Calculated properties

Formula & Space group & Method & Excess enthalpy over a mechanical mixture of P-4m2 InGa3P2Sb2 and P-4m2 InGa3As2Sb2 [meV per atom] \\
\hline
In2Ga6AsP3Sb4 & Fmm2 & DFT-PBEsol & 0.337 \\